[PBEsol ΔSCF on r2SCAN+rVV10 geometries] α-cristobalite SiO2(101) with 4.9 OCH3 per nm², O atom (in OH; bonded to H, and to C of the surface; accepting an H bond from O, donating an H bond to O) of reacted H2O (split into CH4O (with CH3 from the slab, with no bond to the surface) and H (on O)), coverage 0.61 per nm² (remark: its lab check passed, but had no case like this; other products may be lower): O 1s BE (vs. E_vac of the adsorbate-free surface, one-point calibration to experiment) = 537.75 eV, EB(O 1s) − EB(substrate O 1s) = 0.88 eV
[HSE06 ΔSCF on r2SCAN+rVV10 geometries] clean m-HfO2(001), surface O atom (bonded to 2 Hf, and to Si of the adsorbate; level with the adsorbate-free surface's top heavy atom) beside intact adsorbed SiH4, 0.95 nm⁻² coverage (remark: its lab check passed, but had no case like this; the surface is metastable, as it has a lower form; at best metastable, as a reacted form is lower; a bond of the surface opens): O 1s BE (vs. E_vac of the adsorbate-free surface, one-point calibration to experiment) = 536.80 eV, EB(O 1s) − EB(substrate O 1s) = 0.76 eV